First-principles data

* amorphous Al2O3 on amorphous SiO2, O atom (bonded to 1 Si at 1.61 Å and 1 Al at 1.75 Å with an angle of 118°; 2.4 Å from the defect's centre; 0.4 Å into the amorphous SiO2 from the interface) at an O vacancy with added H (charge -1; 1.4 Å into the amorphous Al2O3 from the interface) in a stack: r2SCAN ΔSCF on HSE06 geometries (remark: atoms' shifts narrowly missed their lab check; one small model of the interface; includes a wider rearrangement of the stack) O 1s core-level shift relative to the same atom in the defect-free structure -0.52 eV
* a-SiC:H with 42 at.% H (modeled as Si₄₀C₄₄H₆₀), reaction Si-H + CH3OH → Si-OCH3 + H2 of one molecule with one Si-H bond, at one 1.48 Å bond picked as typical, with the attacked Si bonded to 1 H, 1 C and 2 Si, and the leaving H to 1 Si, in the product: r2SCAN+rVV10 (remark: the glass is a bond-switching model) distance of the molecule's oxygen atom from the attacked silicon atom 1.69 Å
* Ge–Si bond cleavage in GeH₂(SiH₃)-SiH₃ (a cluster model of SiGe) by OH⁻ in aqueous solution, +1 explicit H2O, [etchant] = 1 M, direct attack, no adduct formed: r2SCAN-D4/SMD//B3LYP-D4 (remark: this method missed its lab check; the change with temperature is unreliable; with so few waters the barrier may be far off; ωB97M-V's barriers for Ge and SiGe are far above those from measured etch rates) log10 of the per-bond transition state theory rate in s⁻¹ at 80 °C in 1 M etchant -0.4
* adsorbed CO on Mo(110) with preadsorbed C at 11.6 atoms/nm², supercell area of 1.12 nm²: r2SCAN+rVV10//rev-vdW-DF2 (remark: the same calculation in rev-vdW-DF2 missed its lab check on clean surfaces; the surface itself rearranges; the layer rearranges into a lower form than its reference; the search may have missed a lower arrangement of the layer; may include a further rebuilding of the surface) adsorption energy, with more negative values meaning stronger binding -1.90 eV, E_ads − E_ads(clean surface), positive if weaker 0.26 eV
* gaseous HfI(NMe2)3, name: tris(dimethylamido)iodohafnium: binary-encounter-Bethe (BEB) theory on G0W0 levels//ωB97X-D3(BJ) (remark: not checked against measurements) ⟨σ_ion v⟩ for Maxwellian electrons at kT_e = 2 eV 1.7e-15 m³/s, ⟨σ_ion v⟩ for Maxwellian electrons at kT_e = 3 eV 1.1e-14 m³/s, ⟨σ_ion v⟩ for Maxwellian electrons at kT_e = 5 eV 6.2e-14 m³/s, ⟨σ_ion v⟩ for Maxwellian electrons at kT_e = 10 eV 2.8e-13 m³/s
* cubic lanthanum oxide (Ia-3), sulfur at the oxygen position: DD-RSH-CAM luminescence band width at 300 K for capture of a hole by the defect with charge -1 0.58 eV
* α-quartz SiO2 (P3221), Al on Si's site next to interstitial Li, charge -1, spin 1/2, about C1 symmetry, nucleus: Si with 4 O at 1.65 to 1.73 Å, with the most spin: r2SCAN on HSE06 geometries (remark: this charge is never the stable one; the isotropic part lacks core polarization) ²⁹Si Fermi contact term -385 MHz, silicon-29 dipolar hyperfine coupling constant (A∥ − A_iso)/2 -22.9 MHz
* rutile germanium dioxide, complex of gallium at the germanium position and gallium at the germanium position, 0 charge state, spin-1, near-Cs symmetry: PBEsol on HSE06 geometries (remark: not a gapped ground state in this method) N↑ − N↓ summed over all Ga atoms -0.01 electrons, N↑ − N↓ summed over all Ge atoms -0.05 electrons, N↑ − N↓ summed over all O atoms 2.06 electrons
* amorphous In-Ga-Zn oxide (In:Ga:Zn = 2:1:1), Ga atom (bonded to 5 O at 1.88 to 2.10 Å) (the lower in coupling of 2 such), defect-free, quenched sample 8: LAK on r2SCAN geometries (remark: such values missed their lab check; a learned potential made the glass) ⁷¹Ga NMR quadrupolar coupling parameter C_Q -18.7 MHz
* amorphous In-Ga-Zn oxide (In:Ga:Zn = 3:2:1), O atom (neighbours Ga at 1.85 Å (which has 4 O), Zn at 1.95 Å (4 O), In at 2.23 Å (5 O); 2.53 Å from the defect) at interstitial H (charge -1; as H on metal; nearest metals In at 1.8 Å, Zn at 2.1 Å, Ga at 2.7 Å, Zn at 3.1 Å and Ga at 3.5 Å): HSE06 on r2SCAN geometries (remark: such values missed their lab check; a learned potential made the glass; usually not the lowest form at this charge) ¹⁷O quadrupole coupling C_Q (eQV_zz/h) 5.82 MHz, electric-field-gradient (EFG) asymmetry η 0.53
* C on N's site near the interface of Al2O3 on GaN(0001), 4.1 Å into the GaN from interface 1, the Ga face, (0001), of GaN against Al2O3: HSE06 (remark: one site in one model; this method missed its lab check) (+1/0) charge transition level above the VBM of GaN 0.07 eV, (0/-1) charge transition level above the VBM of GaN 0.74 eV
* subsurface interstitial N under the Ru(10-11) surface, 1.5 N atoms/nm², most stable site up to 2.15 Å deep: RPBE on rescaled rev-vdW-DF2 geometries (remark: the same calculation in rev-vdW-DF2 missed its lab check on pure metals) E_abs(N) vs. NH₃(g) − 3/2 H₂(g) (exothermic if < 0) 2.19 eV, E_rel with respect to N_ads 2.07 eV
* clean m-ZrO₂(-111), reaction Zr* + 4 CH3COOH(g) → Zr vacancy holding 4 H + Zr(CH3COO)4(g) at a top Zr atom (originally bonded to 6 O), 1.33 nm² supercell: HSE06-D3(BJ)//r2SCAN+rVV10 (remark: r2SCAN+rVV10 missed its lab check on which materials etch) total reaction energy per atom removed -1.54 eV
* [CuBr₂(H₂O)₃] (solvent: water), square-pyramidal, 2S+1 = 2: B3LYP-D4/C-PCM with no outer waters harmonic wavenumber of the highest-frequency mode 3836 cm-1
* nitrogen ingress at the Si/Ti-terminated (210) face of TiSi, axes b < c < a, the most weakly bound atom of an adsorbed layer of 5.1 N atoms/nm² (5 per cell), with the others left on the surface, from its most stable site up to 2.15 Å deep to that 2.15 to 4.3 Å deep: rev-vdW-DF2 (remark: not checked against measurements) overall activation barrier Ea (not ZPE-corrected) 1.77 eV, ΔZPE‡ -0.01 eV, pre-exponential factor at 300 °C 6.7e+12 s⁻¹
* (Al, Gd)-codoped Hf₀.₅Zr₀.₅O₂ in the antipolar Pbca structure (6.25% and 6.25% cation substitution, respectively, with compensating vacancies at 3.12% of O sites), zero stress, one Hf₁₄Zr₁₄Al₂Gd₂O₆₂ special quasirandom structure (SQS): LDA (remark: not checked against measurements; 4f levels left out) calculated band gap (counting any defect levels) 3.84 eV